Calculated properties

When gaseous MgCpCl (name: chloro(cyclopentadienyl)magnesium) is calculated with G0W0@ωB97X-D3(BJ)//ωB97X-D3(BJ), the electron binding energy of occupied level 1, numbered downward from the highest with degenerate levels taken together is 9.4 eV.
When gaseous SiO(OH)2 (name: dihydroxooxosilicon) is calculated with G0W0@ωB97X-D3(BJ)//ωB97X-D3(BJ), the electron binding energy of occupied level 1, numbered downward from the highest with degenerate levels taken together is 11.2 eV, the electron binding energy of occupied level 2, numbered downward from the highest with degenerate levels taken together is 11.5 eV, the electron binding energy of occupied level 3, numbered downward from the highest with degenerate levels taken together is 12.8 eV, the electron binding energy of occupied level 4, numbered downward from the highest with degenerate levels taken together is 13.8 eV, the electron binding energy of occupied level 5, numbered downward from the highest with degenerate levels taken together is 15.0 eV and the electron binding energy of occupied level 6, numbered downward from the highest with degenerate levels taken together is 15.2 eV.
We ran G0W0@ωB97X-D3(BJ)//ωB97X-D3(BJ) on gaseous AlF (name: aluminium monofluoride) and found that its electron binding energy of occupied level 1, numbered downward from the highest with degenerate levels taken together is 9.7 eV.
We ran G0W0@ωB97X-D3(BJ)//ωB97X-D3(BJ) on gaseous Si(CH2SiMe3)Cl3 (name: trichloro(trimethylsilylmethyl)silane) and found that its electron binding energy of occupied level 1, numbered downward from the highest with degenerate levels taken together is 10.9 eV, its electron binding energy of occupied level 2, numbered downward from the highest with degenerate levels taken together is 11.1 eV, its electron binding energy of occupied level 3, numbered downward from the highest with degenerate levels taken together is 11.6 eV, its electron binding energy of occupied level 4, numbered downward from the highest with degenerate levels taken together is 11.9 eV, its electron binding energy of occupied level 5, numbered downward from the highest with degenerate levels taken together is 12.2 eV and its electron binding energy of occupied level 6, numbered downward from the highest with degenerate levels taken together is 12.7 eV.
We ran G0W0@ωB97X-D3(BJ)//ωB97X-D3(BJ) on gaseous Zr(vinyl)Cl3 (name: trichloro(vinyl)zirconium) (remark: not checked against measurements) and found that its electron binding energy of occupied level 1, numbered downward from the highest with degenerate levels taken together is 10.8 eV, its electron binding energy of occupied level 2, numbered downward from the highest with degenerate levels taken together is 11.2 eV, its electron binding energy of occupied level 3, numbered downward from the highest with degenerate levels taken together is 11.7 eV, its electron binding energy of occupied level 4, numbered downward from the highest with degenerate levels taken together is 12.1 eV, its electron binding energy of occupied level 5, numbered downward from the highest with degenerate levels taken together is 12.4 eV and its electron binding energy of occupied level 6, numbered downward from the highest with degenerate levels taken together is 12.7 eV.
We ran G0W0@ωB97X-D3(BJ)//ωB97X-D3(BJ) on gaseous AlMe2(CH2Ph) (name: (benzyl)dimethylaluminium) and found that its electron binding energy of occupied level 1, numbered downward from the highest with degenerate levels taken together is 8.2 eV.
When gaseous AlClI (name: chloroiodoaluminium) is calculated with G0W0@ωB97X-D3(BJ)//ωB97X-D3(BJ) (remark: not checked against measurements), the electron binding energy of occupied level 1, numbered downward from the highest with degenerate levels taken together is 8.6 eV, the electron binding energy of occupied level 2, numbered downward from the highest with degenerate levels taken together is 10.3 eV, the electron binding energy of occupied level 3, numbered downward from the highest with degenerate levels taken together is 10.4 eV, the electron binding energy of occupied level 4, numbered downward from the highest with degenerate levels taken together is 11.8 eV, the electron binding energy of occupied level 5, numbered downward from the highest with degenerate levels taken together is 12.3 eV and the electron binding energy of occupied level 6, numbered downward from the highest with degenerate levels taken together is 12.4 eV.
We ran G0W0@ωB97X-D3(BJ)//ωB97X-D3(BJ) on gaseous CF3OCH3 (name: methyl trifluoromethyl ether) and found that its electron binding energy of occupied level 1, numbered downward from the highest with degenerate levels taken together is 12.5 eV, its electron binding energy of occupied level 2, numbered downward from the highest with degenerate levels taken together is 13.9 eV, its electron binding energy of occupied level 3, numbered downward from the highest with degenerate levels taken together is 15.4 eV, its electron binding energy of occupied level 4, numbered downward from the highest with degenerate levels taken together is 15.7 eV, its electron binding energy of occupied level 5, numbered downward from the highest with degenerate levels taken together is 16.5 eV and its electron binding energy of occupied level 6, numbered downward from the highest with degenerate levels taken together is 16.7 eV.
When gaseous TaOCl3 (name: trichlorooxotantalum) is calculated with G0W0@ωB97X-D3(BJ)//ωB97X-D3(BJ) (remark: not checked against measurements), the electron binding energy of occupied level 1, numbered downward from the highest with degenerate levels taken together is 12.2 eV, the electron binding energy of occupied level 2, numbered downward from the highest with degenerate levels taken together is 12.4 eV, the electron binding energy of occupied level 3, numbered downward from the highest with degenerate levels taken together is 12.6 eV, the electron binding energy of occupied level 4, numbered downward from the highest with degenerate levels taken together is 13.1 eV, the electron binding energy of occupied level 5, numbered downward from the highest with degenerate levels taken together is 13.9 eV and the electron binding energy of occupied level 6, numbered downward from the highest with degenerate levels taken together is 13.9 eV.
We ran G0W0@ωB97X-D3(BJ)//ωB97X-D3(BJ) on gaseous SnBr2 (name: tin dibromide) and found that its electron binding energy of occupied level 1, numbered downward from the highest with degenerate levels taken together is 9.7 eV.
When gaseous InH3(AsH3) (name: (arsine)trihydridoindium) is calculated with G0W0@ωB97X-D3(BJ)//ωB97X-D3(BJ), the electron binding energy of occupied level 1, numbered downward from the highest with degenerate levels taken together is 10.0 eV.
We ran G0W0@ωB97X-D3(BJ)//ωB97X-D3(BJ) on gaseous MnCp(CO)2(NCMe) (name: (acetonitrile)dicarbonyl(cyclopentadienyl)manganese) (remark: not checked against measurements) and found that its electron binding energy of occupied level 1, numbered downward from the highest with degenerate levels taken together is 6.4 eV, its electron binding energy of occupied level 2, numbered downward from the highest with degenerate levels taken together is 6.8 eV, its electron binding energy of occupied level 3, numbered downward from the highest with degenerate levels taken together is 7.1 eV, its electron binding energy of occupied level 4, numbered downward from the highest with degenerate levels taken together is 9.0 eV, its electron binding energy of occupied level 5, numbered downward from the highest with degenerate levels taken together is 12.3 eV and its electron binding energy of occupied level 6, numbered downward from the highest with degenerate levels taken together is 12.9 eV.
We ran G0W0@ωB97X-D3(BJ)//ωB97X-D3(BJ) on gaseous NbCl (name: niobium monochloride) (remark: not checked against measurements) and found that its electron binding energy of occupied level 1, numbered downward from the highest with degenerate levels taken together is 7.4 eV, its electron binding energy of occupied level 2, numbered downward from the highest with degenerate levels taken together is 7.4 eV, its electron binding energy of occupied level 3, numbered downward from the highest with degenerate levels taken together is 7.7 eV, its electron binding energy of occupied level 4, numbered downward from the highest with degenerate levels taken together is 7.9 eV, its electron binding energy of occupied level 5, numbered downward from the highest with degenerate levels taken together is 11.3 eV and its electron binding energy of occupied level 6, numbered downward from the highest with degenerate levels taken together is 11.6 eV.
When gaseous RhCp(CO) (name: carbonyl(cyclopentadienyl)rhodium) is calculated with G0W0@ωB97X-D3(BJ)//ωB97X-D3(BJ) (remark: not checked against measurements; a ground state's spin is unsure), the electron binding energy of occupied level 1, numbered downward from the highest with degenerate levels taken together is 6.9 eV, the electron binding energy of occupied level 2, numbered downward from the highest with degenerate levels taken together is 7.9 eV, the electron binding energy of occupied level 3, numbered downward from the highest with degenerate levels taken together is 8.6 eV, the electron binding energy of occupied level 4, numbered downward from the highest with degenerate levels taken together is 9.4 eV, the electron binding energy of occupied level 5, numbered downward from the highest with degenerate levels taken together is 10.1 eV and the electron binding energy of occupied level 6, numbered downward from the highest with degenerate levels taken together is 13.4 eV.
We ran G0W0@ωB97X-D3(BJ)//ωB97X-D3(BJ) on gaseous Nb(SiH3)Cl4 (name: tetrachloro(silyl)niobium) (remark: not checked against measurements) and found that its electron binding energy of occupied level 1, numbered downward from the highest with degenerate levels taken together is 9.6 eV, its electron binding energy of occupied level 2, numbered downward from the highest with degenerate levels taken together is 11.4 eV, its electron binding energy of occupied level 3, numbered downward from the highest with degenerate levels taken together is 11.8 eV, its electron binding energy of occupied level 4, numbered downward from the highest with degenerate levels taken together is 12.4 eV, its electron binding energy of occupied level 5, numbered downward from the highest with degenerate levels taken together is 12.9 eV and its electron binding energy of occupied level 6, numbered downward from the highest with degenerate levels taken together is 13.1 eV.
When gaseous Ta(OMe) (name: methoxotantalum) is calculated with G0W0@ωB97X-D3(BJ)//ωB97X-D3(BJ) (remark: not checked against measurements), the electron binding energy of occupied level 1, numbered downward from the highest with degenerate levels taken together is 6.4 eV, the electron binding energy of occupied level 2, numbered downward from the highest with degenerate levels taken together is 6.6 eV, the electron binding energy of occupied level 3, numbered downward from the highest with degenerate levels taken together is 7.6 eV, the electron binding energy of occupied level 4, numbered downward from the highest with degenerate levels taken together is 12.1 eV, the electron binding energy of occupied level 5, numbered downward from the highest with degenerate levels taken together is 16.3 eV and the electron binding energy of occupied level 6, numbered downward from the highest with degenerate levels taken together is 16.6 eV.
We ran G0W0@ωB97X-D3(BJ)//ωB97X-D3(BJ) on gaseous TeO(OH) (name: hydroxooxotellurium) (remark: not checked against measurements) and found that its electron binding energy of occupied level 1, numbered downward from the highest with degenerate levels taken together is 8.7 eV, its electron binding energy of occupied level 2, numbered downward from the highest with degenerate levels taken together is 10.8 eV, its electron binding energy of occupied level 3, numbered downward from the highest with degenerate levels taken together is 10.8 eV, its electron binding energy of occupied level 4, numbered downward from the highest with degenerate levels taken together is 11.1 eV, its electron binding energy of occupied level 5, numbered downward from the highest with degenerate levels taken together is 12.2 eV and its electron binding energy of occupied level 6, numbered downward from the highest with degenerate levels taken together is 12.2 eV.
When gaseous SnF4(thf) (name: tetrafluoro(tetrahydrofuran)tin) is calculated with G0W0@ωB97X-D3(BJ)//ωB97X-D3(BJ), the electron binding energy of occupied level 1, numbered downward from the highest with degenerate levels taken together is 12.0 eV.
When gaseous NiCl(NH2) (name: amidochloronickel) is calculated with G0W0@ωB97X-D3(BJ)//ωB97X-D3(BJ) (remark: not checked against measurements), the electron binding energy of occupied level 1, numbered downward from the highest with degenerate levels taken together is 10.2 eV, the electron binding energy of occupied level 2, numbered downward from the highest with degenerate levels taken together is 10.2 eV, the electron binding energy of occupied level 3, numbered downward from the highest with degenerate levels taken together is 10.6 eV, the electron binding energy of occupied level 4, numbered downward from the highest with degenerate levels taken together is 10.9 eV, the electron binding energy of occupied level 5, numbered downward from the highest with degenerate levels taken together is 11.0 eV and the electron binding energy of occupied level 6, numbered downward from the highest with degenerate levels taken together is 11.2 eV.
We ran G0W0@ωB97X-D3(BJ)//ωB97X-D3(BJ) on gaseous SiMe3(dmae) (name: (2-dimethylaminoethoxy)trimethylsilane) and found that its electron binding energy of occupied level 1, numbered downward from the highest with degenerate levels taken together is 8.7 eV, its electron binding energy of occupied level 2, numbered downward from the highest with degenerate levels taken together is 9.9 eV, its electron binding energy of occupied level 3, numbered downward from the highest with degenerate levels taken together is 10.4 eV, its electron binding energy of occupied level 4, numbered downward from the highest with degenerate levels taken together is 11.3 eV, its electron binding energy of occupied level 5, numbered downward from the highest with degenerate levels taken together is 12.7 eV and its electron binding energy of occupied level 6, numbered downward from the highest with degenerate levels taken together is 13.0 eV.
We ran G0W0@ωB97X-D3(BJ)//ωB97X-D3(BJ) on gaseous C2F6 (name: hexafluoroethane) and found that its electron binding energy of occupied level 1, numbered downward from the highest with degenerate levels taken together is 14.6 eV, its electron binding energy of occupied level 2, numbered downward from the highest with degenerate levels taken together is 16.2 eV, its electron binding energy of occupied level 3, numbered downward from the highest with degenerate levels taken together is 16.5 eV, its electron binding energy of occupied level 4, numbered downward from the highest with degenerate levels taken together is 17.2 eV, its electron binding energy of occupied level 5, numbered downward from the highest with degenerate levels taken together is 17.9 eV and its electron binding energy of occupied level 6, numbered downward from the highest with degenerate levels taken together is 18.4 eV.
We ran G0W0@ωB97X-D3(BJ)//ωB97X-D3(BJ) on gaseous AlH(tBu) (name: (tert-butyl)hydridoaluminium) (remark: not checked against measurements) and found that its electron binding energy of occupied level 1, numbered downward from the highest with degenerate levels taken together is 7.4 eV, its electron binding energy of occupied level 2, numbered downward from the highest with degenerate levels taken together is 9.2 eV, its electron binding energy of occupied level 3, numbered downward from the highest with degenerate levels taken together is 9.7 eV, its electron binding energy of occupied level 4, numbered downward from the highest with degenerate levels taken together is 11.8 eV, its electron binding energy of occupied level 5, numbered downward from the highest with degenerate levels taken together is 12.3 eV and its electron binding energy of occupied level 6, numbered downward from the highest with degenerate levels taken together is 12.9 eV.
When gaseous SeCl(NCO) (name: chloro(isocyanato)selenium) is calculated with G0W0@ωB97X-D3(BJ)//ωB97X-D3(BJ), the electron binding energy of occupied level 1, numbered downward from the highest with degenerate levels taken together is 9.2 eV, the electron binding energy of occupied level 2, numbered downward from the highest with degenerate levels taken together is 12.1 eV, the electron binding energy of occupied level 3, numbered downward from the highest with degenerate levels taken together is 12.8 eV, the electron binding energy of occupied level 4, numbered downward from the highest with degenerate levels taken together is 13.5 eV, the electron binding energy of occupied level 5, numbered downward from the highest with degenerate levels taken together is 14.0 eV and the electron binding energy of occupied level 6, numbered downward from the highest with degenerate levels taken together is 16.5 eV.
When gaseous In(acac)3 (name: tris(acetylacetonato)indium) is calculated with G0W0@ωB97X-D3(BJ)//ωB97X-D3(BJ), the electron binding energy of occupied level 1, numbered downward from the highest with degenerate levels taken together is 8.5 eV.
When gaseous MgI (name: magnesium monoiodide) is calculated with G0W0@ωB97X-D3(BJ)//ωB97X-D3(BJ) (remark: not checked against measurements), the electron binding energy of occupied level 1, numbered downward from the highest with degenerate levels taken together is 7.7 eV, the electron binding energy of occupied level 2, numbered downward from the highest with degenerate levels taken together is 9.5 eV, the electron binding energy of occupied level 3, numbered downward from the highest with degenerate levels taken together is 10.6 eV, the electron binding energy of occupied level 4, numbered downward from the highest with degenerate levels taken together is 11.0 eV and the electron binding energy of occupied level 5, numbered downward from the highest with degenerate levels taken together is 20.2 eV.
We ran G0W0@ωB97X-D3(BJ)//ωB97X-D3(BJ) on gaseous Fe(dmbd) (name: (2,3-dimethylbutadiene)iron) (remark: not checked against measurements) and found that its electron binding energy of occupied level 1, numbered downward from the highest with degenerate levels taken together is 6.5 eV, its electron binding energy of occupied level 2, numbered downward from the highest with degenerate levels taken together is 7.0 eV, its electron binding energy of occupied level 3, numbered downward from the highest with degenerate levels taken together is 7.5 eV, its electron binding energy of occupied level 4, numbered downward from the highest with degenerate levels taken together is 7.9 eV, its electron binding energy of occupied level 5, numbered downward from the highest with degenerate levels taken together is 9.1 eV and its electron binding energy of occupied level 6, numbered downward from the highest with degenerate levels taken together is 10.0 eV.
When gaseous BMe2(OiPr) (name: isopropoxydimethylborane) is calculated with G0W0@ωB97X-D3(BJ)//ωB97X-D3(BJ), the electron binding energy of occupied level 1, numbered downward from the highest with degenerate levels taken together is 10.5 eV, the electron binding energy of occupied level 2, numbered downward from the highest with degenerate levels taken together is 11.1 eV, the electron binding energy of occupied level 3, numbered downward from the highest with degenerate levels taken together is 11.9 eV, the electron binding energy of occupied level 4, numbered downward from the highest with degenerate levels taken together is 13.0 eV, the electron binding energy of occupied level 5, numbered downward from the highest with degenerate levels taken together is 13.6 eV and the electron binding energy of occupied level 6, numbered downward from the highest with degenerate levels taken together is 14.1 eV.
We ran G0W0@ωB97X-D3(BJ)//ωB97X-D3(BJ) on gaseous BCl (name: boron monochloride) and found that its electron binding energy of occupied level 1, numbered downward from the highest with degenerate levels taken together is 10.2 eV, its electron binding energy of occupied level 2, numbered downward from the highest with degenerate levels taken together is 14.0 eV and its electron binding energy of occupied level 3, numbered downward from the highest with degenerate levels taken together is 17.4 eV.
We ran G0W0@ωB97X-D3(BJ)//ωB97X-D3(BJ) on gaseous Ga(vinyl)3 (name: trivinylgallium) and found that its electron binding energy of occupied level 1, numbered downward from the highest with degenerate levels taken together is 10.0 eV.
When gaseous MoCl3I (name: trichloroiodomolybdenum) is calculated with G0W0@ωB97X-D3(BJ)//ωB97X-D3(BJ) (remark: not checked against measurements), the electron binding energy of occupied level 1, numbered downward from the highest with degenerate levels taken together is 8.9 eV, the electron binding energy of occupied level 2, numbered downward from the highest with degenerate levels taken together is 10.3 eV, the electron binding energy of occupied level 3, numbered downward from the highest with degenerate levels taken together is 10.7 eV, the electron binding energy of occupied level 4, numbered downward from the highest with degenerate levels taken together is 11.9 eV, the electron binding energy of occupied level 5, numbered downward from the highest with degenerate levels taken together is 12.0 eV and the electron binding energy of occupied level 6, numbered downward from the highest with degenerate levels taken together is 12.5 eV.
We ran G0W0@ωB97X-D3(BJ)//ωB97X-D3(BJ) on gaseous Si(OMe)3(OtBu) (name: (tert-butoxy)trimethoxysilane) and found that its electron binding energy of occupied level 1, numbered downward from the highest with degenerate levels taken together is 10.6 eV, its electron binding energy of occupied level 2, numbered downward from the highest with degenerate levels taken together is 11.0 eV, its electron binding energy of occupied level 3, numbered downward from the highest with degenerate levels taken together is 11.3 eV, its electron binding energy of occupied level 4, numbered downward from the highest with degenerate levels taken together is 11.6 eV, its electron binding energy of occupied level 5, numbered downward from the highest with degenerate levels taken together is 11.9 eV and its electron binding energy of occupied level 6, numbered downward from the highest with degenerate levels taken together is 12.2 eV.
We ran G0W0@ωB97X-D3(BJ)//ωB97X-D3(BJ) on gaseous SiEtF (name: ethylfluorosilicon) and found that its electron binding energy of occupied level 1, numbered downward from the highest with degenerate levels taken together is 9.0 eV, its electron binding energy of occupied level 2, numbered downward from the highest with degenerate levels taken together is 12.8 eV, its electron binding energy of occupied level 3, numbered downward from the highest with degenerate levels taken together is 13.0 eV, its electron binding energy of occupied level 4, numbered downward from the highest with degenerate levels taken together is 13.3 eV, its electron binding energy of occupied level 5, numbered downward from the highest with degenerate levels taken together is 15.5 eV and its electron binding energy of occupied level 6, numbered downward from the highest with degenerate levels taken together is 15.6 eV.